Simulation summary

We ran DFT-HSE06 on Cd substituting for Si in Ti5Si3 (P63/mcm) (1 in 12) and found that its ΔE_sub is 3.3 eV.

We ran r2SCAN+rVV10+SOC on a Tl2CdGeSe4(001) slab (I-42m, tetragonal) (t_film = 10.0 Å) and found that its specific surface energy is 0.9 J/m2.

When tellurium on the arsenic site (TeAs) (4-fold site) in Ca2AgCu4As3 (C222, orthorhombic) (substitution level 1/9) is calculated with optPBE-vdW, the density of states within about 0.4 eV of the Fermi energy is 0.299 states/eV per atom.

We ran DFT-HSE06 on tantalum on the antimony site (TaSb) (site 1 of 3) in SbTe (P-3m1, trigonal) (substitution level 1/18) (remark: doubtful: the moment doesn't fit the electron count, so bands are partly filled on this k-mesh) and found that its net magnetic moment of the simulation cell (spin only) is 2.5 μ_B and its highest spin moment of any atom is 1.270 μ_B.

We ran TM on yttrium on the barium site (YBa) in BaC2 (C2/c, monoclinic) (substitution level 1/8) (remark: doubtful: it includes the strain energy of another functional's geometry) and found that its ΔE_sub is -0.5 eV.

We ran HSE06+D3(BJ) on sulfur on the chlorine site (SCl) (site 2 of 2) in Ti2HgCl4 (P-1, triclinic) (substitution level 1/16) and found that its net magnetic moment of the simulation cell (spin only) is 1 μ_B and its highest spin moment of any atom is 1.438 μ_B.

We ran DFT-PBEsol on a neutral vanadium vacancy defect (Va_V) (10-fold site) in TiV2WSi8 (P2, monoclinic) (periodic cell with 36 atoms) and found that its density of states within about 0.4 eV of the Fermi energy is 0.394 states/eV per atom.

When a neutral tantalum vacancy defect (VTa) (8-fold site) in Ta5Si3N (P6_3/mcm, hexagonal) (36-site supercell, all Δμ = 0 relative to the elemental phases) is calculated with DFT-r2SCAN, the formation energy is 1.4 eV.